{"formula": "C5Si3Ta2", "sg": "P3m1", "xc": "r2SCAN", "remark": "without LO-TO splitting", "highest Γ-point phonon frequency [cm^-1]": 819}
{"formula": "Sc2HfSe4", "sg": "Cmmm", "xc": "r2SCAN", "remark": "without LO-TO splitting", "highest Γ-point phonon frequency [cm^-1]": 261}
{"formula": "AlB3GaN5", "sg": "R3m", "case": "external pressure of 20 GPa", "xc": "PBEsol", "remark": "without LO-TO splitting", "highest Γ-point phonon frequency [cm^-1]": 1285}
{"formula": "Sb2SeZn", "sg": "R3m", "case": "constrained to the ZnSb2Te lattice", "xc": "PET-OMAD-S+D3(BJ) (machine-learned potential)", "remark": "without LO-TO splitting", "highest Γ-point phonon frequency [cm^-1]": 194}
{"formula": "B2NP", "sg": "Pmn21", "xc": "PET-MAD-S 1.6+D3(BJ) (machine-learned potential)", "remark": "without LO-TO splitting", "highest Γ-point phonon frequency [cm^-1]": 1035}
{"formula": "Ti-Co-Al compound TiCoAl5", "sg": "P4/mmm", "xc": "EAM (force field)", "remark": "doubtful: it relaxed to a cell whose proportions differ from the given one's by over 8%; without LO-TO splitting", "highest Γ-point phonon frequency [cm^-1]": 301}
{"formula": "δ-AuSn", "sg": "P63/mmc", "case": "uniaxial strain ε = +0.5% along [0001]", "xc": "r2SCAN", "remark": "without LO-TO splitting", "highest Γ-point phonon frequency [cm^-1]": 153}
{"formula": "lead hafnium zirconium oxide (Pb2HfZrO6)", "sg": "P1", "case": "external pressure of 6 GPa", "xc": "r2SCAN", "remark": "without LO-TO splitting", "highest Γ-point phonon frequency [cm^-1]": 812}
{"formula": "lithium yttrium sulfide (LiYS2)", "sg": "I41/amd", "xc": "HSE06", "remark": "without LO-TO splitting", "highest Γ-point phonon frequency [cm^-1]": 295}
{"formula": "scandium yttrium aluminum oxide (Sc2YAlO6)", "sg": "R-3", "xc": "r2SCAN", "remark": "without LO-TO splitting", "highest Γ-point phonon frequency [cm^-1]": 662}
{"formula": "C5GeSi5Sn", "sg": "P3m1", "case": "+1.6% (0001) biaxial strain", "xc": "r2SCAN", "remark": "without LO-TO splitting", "highest Γ-point phonon frequency [cm^-1]": 870}
{"formula": "Pd2CoNi", "sg": "C2/m", "xc": "PBEsol", "remark": "without LO-TO splitting", "highest Γ-point phonon frequency [cm^-1]": 272}